First-principles data

[GGA-PBEsol] Zr4AlC2As [P-6m2], on the lattice of Zr4SnC2As: resistivity ρ at 300 K = 36.5 uOhm cm
[r²SCAN] LaAuZn2 [R3m]: resistivity ρ at 300 K = 87.3 uOhm cm
[GGA-PBEsol] RuPdP [F-43m]: resistivity ρ at 300 K = 5.2 uOhm cm
[GGA-PBEsol] Nb7Ta [I4/mmm]: resistivity ρ at 300 K = 19.2 uOhm cm
[GGA-PBEsol] MgPd5Se [P4/mmm]: resistivity ρ at 300 K = 23.9 uOhm cm
[GGA-PBEsol] ScPd2Ag [P4/mmm]: resistivity ρ at 300 K = 13.2 uOhm cm
[r²SCAN] Nb3Mo3Al2 [Pmm2] (remark: doubtful): resistivity ρ at 300 K = 115.9 uOhm cm
[r²SCAN] D022 TaNi3 [I4/mmm]: resistivity ρ at 300 K = 9.6 uOhm cm